DFT results

We ran optPBE-vdW on AlSiTe3 (P-31m) and found that its volume is 31 Å³/atom. We ran HSE06 on Cu2HgSiSe2S2 (Fmm2) and found that its volume is 21 Å³/atom. We ran HSE06 on ThOsH$_{6}$ (R$\bar{3}$m, No. 166) (external pressure of 6 GPa) and found that its volume is 8 Å³/atom. When CaAuF$_{5}$ (P$\bar{1}$, No. 2) (biaxially strained by -0.5% in the (001) plane) is calculated with PBEsol, the volume is 17 Å³/atom.